Calculations on an O atom (bonded to 1 In and 2 Zn; 3.97 Å from the defect) at interstitial H (charge -1; as a hydroxyl; nearest metals Zn at 2.6 Å, In at 2.8 Å, In at 2.8 Å, Zn at 2.9 Å and Zn at 3.1 Å) in amorphous InGaZnO<sub>4</sub> with a low mass density of 4.75 g cm⁻³ with r2SCAN (remark: not checked against measurements; a learned potential made the glass; it may ionize in a larger cell; metals trap two of the electrons, and in HSE06 such forms are almost never as stable as charge +1; without the cell's charged background, about 0.2 eV higher per unit of positive charge; with the core hole its sign may differ) yield an initial-state ΔBE(O 1s) vs. the O mean in the defect-free film of -0.26 eV and an initial-state oxygen 1s core-electron binding energy minus that of the same atom without the defect of -0.21 eV.
Calculations on an O atom (bonded to 3 In; 2.66 Å from the defect) at an O vacancy (charge 0; the missing O was bonded to 3 In and 1 Zn; nearest metals In at 1.7 Å, In at 2.1 Å, Zn at 2.3 Å, In at 2.4 Å and Zn at 3.3 Å) in amorphous indium gallium zinc oxide with an atomic ratio of In:Ga:Zn = 4:1:1 with r2SCAN (remark: not checked against measurements; a learned potential made the glass; it may ionize in a larger cell; with the core hole its sign may differ) yield an initial-state ΔBE(O 1s) vs. the O mean in the defect-free film of 0.37 eV and an initial-state oxygen 1s core-electron binding energy minus that of the same atom without the defect of 0.26 eV.
Calculations on an O atom (bonded to 3 In and 1 Zn; 3.17 Å from the defect) at an O vacancy (charge 0; the missing O was bonded to 3 In; nearest metals In at 1.8 Å, In at 1.8 Å, In at 2.1 Å, Ga at 3.6 Å and Zn at 3.7 Å) in amorphous In-Ga-Zn oxide (In:Ga:Zn = 3:1:2) with r2SCAN (remark: not checked against measurements; a learned potential made the glass; with the core hole its sign may differ) yield an initial-state ΔBE(O 1s) vs. the O mean in the defect-free film of -0.07 eV and an initial-state oxygen 1s core-electron binding energy minus that of the same atom without the defect of 0.01 eV.
Calculations on an O atom (bonded to 3 Ga; 3.79 Å from the defect) (the lower in shift of 2 such) at interstitial H (charge -1; as H on metal; nearest metals Ga at 1.6 Å, Ga at 2.0 Å, Ga at 2.7 Å, Ga at 2.8 Å and Ga at 3.2 Å) in am-Ga<sub>2</sub>O<sub>3</sub> with r2SCAN (remark: not checked against measurements; a learned potential made the glass; usually not the lowest form at this charge; without the cell's charged background, about 0.2 eV higher per unit of positive charge; with the core hole its sign may differ) yield an initial-state ΔBE(O 1s) vs. the O mean in the defect-free film of -0.60 eV and an initial-state oxygen 1s core-electron binding energy minus that of the same atom without the defect of -0.20 eV.
With r2SCAN, we obtain for an O atom (bonded to 2 In and 1 Ga; 3.91 Å from the defect) at interstitial H (charge -1; as a hydroxyl; nearest metals In at 2.6 Å, In at 2.6 Å, In at 2.7 Å, Ga at 2.8 Å and In at 2.8 Å) in amorphous In-Ga-Zn oxide (In:Ga:Zn = 2:2:1) (remark: not checked against measurements; a learned potential made the glass; it may ionize in a larger cell; metals trap two of the electrons, and in HSE06 such forms are almost never as stable as charge +1; without the cell's charged background, about 0.2 eV higher per unit of positive charge; with the core hole its sign may differ) an initial-state ΔBE(O 1s) vs. the O mean in the defect-free film of -0.31 eV and an initial-state oxygen 1s core-electron binding energy minus that of the same atom without the defect of -0.12 eV.
Calculations on an O atom (bonded to 4 In; 2.36 Å from the defect) at an O vacancy (charge +2; the missing O was bonded to 4 In; nearest metals In at 2.4 Å, Ga at 2.4 Å, In at 2.6 Å, In at 2.7 Å and In at 2.7 Å) in amorphous In-Ga-Zn oxide (In:Ga:Zn = 3:1:1) with r2SCAN (remark: not checked against measurements; a learned potential made the glass; the structure isn't a minimum in HSE06; without the cell's charged background, about 0.2 eV higher per unit of positive charge; with the core hole its sign may differ) yield an initial-state ΔBE(O 1s) vs. the O mean in the defect-free film of 0.72 eV and an initial-state oxygen 1s core-electron binding energy minus that of the same atom without the defect of 0.69 eV.
With r2SCAN, we obtain for an O atom (bonded to 2 Ga and 2 Zn; 3.24 Å from the defect) at an O vacancy (charge +2; the missing O was bonded to 1 In, 1 Ga and 2 Zn; nearest metals Ga at 2.0 Å, Zn at 2.1 Å, Zn at 2.6 Å, In at 2.7 Å and Zn at 3.2 Å) in amorphous indium gallium zinc oxide with an atomic ratio of In:Ga:Zn = 1:1:4 (remark: not checked against measurements; a learned potential made the glass; includes a lasting rearrangement of the glass; without the cell's charged background, about 0.2 eV higher per unit of positive charge; with the core hole its sign may differ) an initial-state ΔBE(O 1s) vs. the O mean in the defect-free film of 1.21 eV and an initial-state oxygen 1s core-electron binding energy minus that of the same atom without the defect of -0.09 eV.
With r2SCAN, we obtain for an O atom (bonded to 1 In, 1 Ga and 1 Zn; 2.80 Å from the defect) at interstitial H (charge -1; as a hydroxyl; nearest metals Zn at 2.5 Å, In at 2.7 Å, Ga at 2.7 Å, Ga at 2.9 Å and Ga at 3.0 Å) in amorphous indium gallium zinc oxide with an atomic ratio of In:Ga:Zn = 2:1:2 (remark: not checked against measurements; a learned potential made the glass; it may ionize in a larger cell; metals trap two of the electrons, and in HSE06 such forms are almost never as stable as charge +1; includes a lasting rearrangement of the glass; without the cell's charged background, about 0.2 eV higher per unit of positive charge; with the core hole its sign may differ) an initial-state ΔBE(O 1s) vs. the O mean in the defect-free film of 0.06 eV and an initial-state oxygen 1s core-electron binding energy minus that of the same atom without the defect of 0.15 eV.
Calculations on an O atom (bonded to 4 In; 2.34 Å from the defect) at an O vacancy holding one H (charge -1; as H on metal; the missing O was bonded to 2 In and 1 Zn; nearest metals In at 1.7 Å, In at 2.1 Å, Zn at 2.1 Å, In at 3.4 Å and In at 3.5 Å) in amorphous indium gallium zinc oxide with an atomic ratio of In:Ga:Zn = 4:2:3 with r2SCAN (remark: not checked against measurements; a learned potential made the glass; metals trap two of the electrons, and in HSE06 such forms are almost never as stable as charge +1; without the cell's charged background, about 0.2 eV higher per unit of positive charge; with the core hole its sign may differ) yield an initial-state ΔBE(O 1s) vs. the O mean in the defect-free film of 0.29 eV and an initial-state oxygen 1s core-electron binding energy minus that of the same atom without the defect of -0.15 eV.
Calculations on an O atom (bonded to 1 In, 1 Ga and 2 Zn; 2.89 Å from the defect) at an O vacancy (charge 0; the missing O was bonded to 1 In, 1 Ga and 2 Zn; nearest metals Ga at 1.5 Å, In at 2.0 Å, Zn at 2.1 Å, Zn at 2.8 Å and Zn at 2.9 Å) in amorphous In-Ga-Zn oxide (In:Ga:Zn = 5:1:6) with r2SCAN (remark: not checked against measurements; a learned potential made the glass; with the core hole its sign may differ) yield an initial-state ΔBE(O 1s) vs. the O mean in the defect-free film of 0.03 eV and an initial-state oxygen 1s core-electron binding energy minus that of the same atom without the defect of -0.13 eV.
Calculations on an O atom (bonded to 2 In and 1 Zn; 3.05 Å from the defect) at interstitial H (charge -1; as a hydroxyl; nearest metals Ga at 2.4 Å, Zn at 2.6 Å, In at 2.7 Å, In at 2.7 Å and Zn at 3.0 Å) in amorphous In-Ga-Zn oxide (In:Ga:Zn = 1:3:6) with r2SCAN (remark: not checked against measurements; a learned potential made the glass; metals trap two of the electrons, and in HSE06 such forms are almost never as stable as charge +1; without the cell's charged background, about 0.2 eV higher per unit of positive charge; with the core hole its sign may differ) yield an initial-state ΔBE(O 1s) vs. the O mean in the defect-free film of -0.42 eV and an initial-state oxygen 1s core-electron binding energy minus that of the same atom without the defect of 0.02 eV.
With r2SCAN, we obtain for an O atom (bonded to 3 In and 1 Zn; 3.65 Å from the defect) at interstitial H (charge -1; as a hydroxyl; nearest metals Zn at 2.3 Å, In at 2.5 Å, In at 2.6 Å, In at 2.8 Å and In at 2.8 Å) in amorphous oxide of In and Zn in the atomic ratio 1:1 (remark: not checked against measurements; a learned potential made the glass; metals trap two of the electrons, and in HSE06 such forms are almost never as stable as charge +1; includes a lasting rearrangement of the glass; without the cell's charged background, about 0.2 eV higher per unit of positive charge; with the core hole its sign may differ) an initial-state ΔBE(O 1s) vs. the O mean in the defect-free film of -0.01 eV and an initial-state oxygen 1s core-electron binding energy minus that of the same atom without the defect of -0.16 eV.
With r2SCAN, we obtain for an O atom (bonded to 1 In, 1 Ga and 1 Zn; 2.66 Å from the defect) at an O vacancy holding two H (charge +2; as one H on metal and a hydroxyl; the missing O was bonded to 2 Ga and 1 Zn; nearest metals Ga at 1.8 Å, Ga at 1.9 Å, Zn at 2.1 Å, Ga at 2.5 Å and Ga at 3.7 Å) in amorphous indium gallium zinc oxide with an atomic ratio of In:Ga:Zn = 2:1:1 (remark: not checked against measurements; a learned potential made the glass; without the cell's charged background, about 0.2 eV higher per unit of positive charge; with the core hole its sign may differ) an initial-state ΔBE(O 1s) vs. the O mean in the defect-free film of 0.56 eV and an initial-state oxygen 1s core-electron binding energy minus that of the same atom without the defect of 0.17 eV.
Calculations on an O atom (bonded to 2 In and 2 Ga; 3.39 Å from the defect) at an O vacancy holding one H (charge -1; as H on metal; the missing O was bonded to 1 In and 2 Ga; nearest metals In at 1.5 Å, Ga at 1.7 Å, Ga at 2.7 Å, Ga at 3.5 Å and In at 3.7 Å) in amorphous oxide of In and Ga in the atomic ratio 1:1 with r2SCAN (remark: not checked against measurements; a learned potential made the glass; metals trap two of the electrons, and in HSE06 such forms are almost never as stable as charge +1; without the cell's charged background, about 0.2 eV higher per unit of positive charge; with the core hole its sign may differ) yield an initial-state ΔBE(O 1s) vs. the O mean in the defect-free film of 1.14 eV and an initial-state oxygen 1s core-electron binding energy minus that of the same atom without the defect of 0.17 eV.
Calculations on an O atom (bonded to 2 Ga and 1 Zn; 2.49 Å from the defect) at an O vacancy holding one H (charge -1; as H on metal; the missing O was bonded to 2 Ga and 1 Zn; nearest metals Zn at 1.2 Å, Ga at 1.8 Å, Ga at 2.2 Å, Zn at 3.1 Å and Zn at 3.6 Å) in amorphous indium gallium zinc oxide with an atomic ratio of In:Ga:Zn = 1:3:2 with r2SCAN (remark: not checked against measurements; a learned potential made the glass; metals trap two of the electrons, and in HSE06 such forms are almost never as stable as charge +1; includes a lasting rearrangement of the glass; without the cell's charged background, about 0.2 eV higher per unit of positive charge; with the core hole its sign may differ) yield an initial-state ΔBE(O 1s) vs. the O mean in the defect-free film of 0.26 eV and an initial-state oxygen 1s core-electron binding energy minus that of the same atom without the defect of 0.05 eV.
With r2SCAN, we obtain for an O atom (bonded to 2 In and 1 Ga; 3.29 Å from the defect) at interstitial H (charge -1; as H on metal; nearest metals Zn at 1.6 Å, Ga at 1.8 Å, In at 3.1 Å, Ga at 3.2 Å and Ga at 3.2 Å) in amorphous In-Ga-Zn oxide (In:Ga:Zn = 1:2:1) (remark: not checked against measurements; a learned potential made the glass; usually not the lowest form at this charge; without the cell's charged background, about 0.2 eV higher per unit of positive charge; with the core hole its sign may differ) an initial-state ΔBE(O 1s) vs. the O mean in the defect-free film of -0.20 eV and an initial-state oxygen 1s core-electron binding energy minus that of the same atom without the defect of 0.13 eV.
With r2SCAN, we obtain for an O atom (bonded to 1 In and 3 Zn; 2.78 Å from the defect) at an O vacancy (charge +2; the missing O was bonded to 1 In and 3 Zn; nearest metals Zn at 2.1 Å, In at 2.2 Å, Zn at 2.3 Å, Zn at 2.4 Å and In at 3.4 Å) in amorphous oxide of In and Zn in the atomic ratio 1:3 (remark: not checked against measurements; a learned potential made the glass; includes a lasting rearrangement of the glass; without the cell's charged background, about 0.2 eV higher per unit of positive charge; with the core hole its sign may differ) an initial-state ΔBE(O 1s) vs. the O mean in the defect-free film of 0.17 eV and an initial-state oxygen 1s core-electron binding energy minus that of the same atom without the defect of 0.21 eV.
With r2SCAN, we obtain for an O atom (bonded to 1 In and 2 Ga; 2.98 Å from the defect) at an O vacancy holding one H (charge +1; as H on metal; the missing O was bonded to 2 In, 1 Ga and 1 Zn; nearest metals In at 2.0 Å, In at 2.2 Å, Zn at 2.5 Å, Ga at 2.8 Å and Zn at 3.6 Å) in amorphous indium gallium zinc oxide with an atomic ratio of In:Ga:Zn = 5:1:3 (remark: not checked against measurements; a learned potential made the glass; the structure isn't a minimum in HSE06; without the cell's charged background, about 0.2 eV higher per unit of positive charge; with the core hole its sign may differ) an initial-state ΔBE(O 1s) vs. the O mean in the defect-free film of 0.82 eV and an initial-state oxygen 1s core-electron binding energy minus that of the same atom without the defect of 0.24 eV.
Calculations on an O atom (bonded to 1 Ga and 3 Zn; 3.01 Å from the defect) at interstitial H (charge -1; as H on metal; nearest metals Ga at 1.6 Å, Zn at 2.4 Å, Ga at 3.0 Å, Ga at 3.2 Å and Zn at 3.3 Å) in amorphous Ga-Zn oxide (Ga:Zn = 1:1) with r2SCAN (remark: not checked against measurements; a learned potential made the glass; usually not the lowest form at this charge; without the cell's charged background, about 0.2 eV higher per unit of positive charge; with the core hole its sign may differ) yield an initial-state ΔBE(O 1s) vs. the O mean in the defect-free film of 0.01 eV and an initial-state oxygen 1s core-electron binding energy minus that of the same atom without the defect of -0.01 eV.
Calculations on an O atom (bonded to 1 In and 2 Ga; to 2 In and 2 Ga without the defect; 3.82 Å from the defect) at interstitial H (charge -1; as a hydroxyl; nearest metals In at 2.4 Å, In at 2.6 Å, In at 2.7 Å, In at 2.8 Å and Ga at 3.1 Å) in amorphous In-Ga oxide (In:Ga = 2:1) with r2SCAN (remark: not checked against measurements; a learned potential made the glass; metals trap two of the electrons, and in HSE06 such forms are almost never as stable as charge +1; without the cell's charged background, about 0.2 eV higher per unit of positive charge; with the core hole its sign may differ) yield an initial-state ΔBE(O 1s) vs. the O mean in the defect-free film of -0.47 eV and an initial-state oxygen 1s core-electron binding energy minus that of the same atom without the defect of 0.03 eV.